{"compound": "Ruddlesden-Popper Al2La2SrO7(001) surface", "method": "DFT-r2SCAN", "ionisation energy [eV]": 4.2}
{"compound": "AgC6F5(100) surface", "space_group": "Cmcm", "method": "r2SCAN+rVV10", "ionisation energy [eV]": 6.6}
{"compound": "2H-TaSe2(0001) surface", "method": "r2SCAN+rVV10", "ionisation energy [eV]": 5.7}
{"compound": "fluorite-type RaF2(111) surface", "method": "DFT-r2SCAN", "ionisation energy [eV]": 7.3}
{"compound": "CaPbTe2", "space_group": "I41/amd", "system": "(100) surface", "method": "r2SCAN+rVV10", "ionisation energy [eV]": 4.8}
{"compound": "Bi3OSe3(10-11) surface", "space_group": "P63/m", "method": "r2SCAN+rVV10", "ionisation energy [eV]": 4.1}
{"compound": "YCoC6N6(10-10) surface", "space_group": "P63/mmc", "system": "nonmagnetic calculation", "method": "DFT-r2SCAN", "ionisation energy [eV]": 7.3}
{"compound": "Si2Se", "space_group": "Cmcm", "system": "(010) surface", "method": "r2SCAN+rVV10", "ionisation energy [eV]": 4.8}
{"compound": "CuNiMnO4", "space_group": "Imma", "system": "(001) surface", "method": "r2SCAN+U", "ionisation energy [eV]": 5.8}
{"compound": "lithiowodginite (Ta3LiO8)", "system": "(110) facet", "method": "DFT-r2SCAN", "ionisation energy [eV]": 8.9}
{"compound": "In2SbP(110) surface", "space_group": "I-42d", "method": "DFT-r2SCAN", "ionisation energy [eV]": 5.1}
{"compound": "olivine-type MgCaGeO4(010) surface", "method": "DFT-r2SCAN", "ionisation energy [eV]": 4.1}
{"compound": "FeCa4O6(11-20) surface", "space_group": "R-3c", "method": "DFT-r2SCAN", "ionisation energy [eV]": 3.2}
{"compound": "CuHgInTe3", "space_group": "C2221", "system": "(100) surface", "method": "r2SCAN+rVV10", "ionisation energy [eV]": 4.7}
{"compound": "ZrS5(010) surface", "space_group": "Cmcm", "method": "r2SCAN+D4", "ionisation energy [eV]": 6.1}
{"compound": "LaSbO4", "space_group": "P21/c", "system": "(11-1) surface", "method": "r2SCAN+rVV10", "ionisation energy [eV]": 6.6}